Simulation summary

| compound | space group | case | functional | result |
|---|---|---|---|---|
| Mg3In28CrN32 | P3m1 | - | r2SCAN meta-GGA | crystallographic density D_x 6.42 g/cm³; E_compound − E_competing phases 31 meV per atom; crystal binding energy relative to isolated atoms 3.74 eV per atom |
| MgWN2 | P63/mmc | - | r²SCAN, harmonic | lowest zone-centre optical mode frequency calculated with r2SCAN (negative if imaginary) 93 cm⁻¹; r2SCAN frequency of the highest-lying Γ phonon before the LO-TO correction 807 cm⁻¹; r2SCAN minimum phonon frequency ω_min over cell-doubling modes (< 0 if imaginary) 63 cm⁻¹; r²SCAN minimum phonon frequency (negative if imaginary, otherwise set to 0) 0 cm⁻¹; highest lattice vibrational frequency from the r2SCAN meta-GGA 807 cm⁻¹; mean vibrational frequency from the r²SCAN functional 445 cm⁻¹ |
| trigonal SnPbTa₂Hf₆B₁₄ | P3m1, #156 | - | r2SCAN meta-GGA | weighted surface energy γ̄ (Wulff shape) 0.49 J/m2; area fraction of the dominant facet family in the Wulff shape 87 %; elongation of the Wulff shape 1 |
| VO(AsO4) | P4/n | (001) surface | HSE06, as a correction to r²SCAN+rVV10 | HSE06 depth of the valence band maximum below the vacuum level 9.89 eV; electron affinity χ of the lowest-energy surface calculated with HSE06 6.29 eV |